Simulation summary

* rock-salt MgO(110) surface, 6.0 Å slab: DFT-PBE surface energy 2.1 J/m² [experiment: MgO (Fm-3m): mean surface energy = 1.2 J/m² (approximate)]
* WP [I41md], (110) surface, 6.8 Å film: DFT-PBEsol surface energy 2.1 J/m²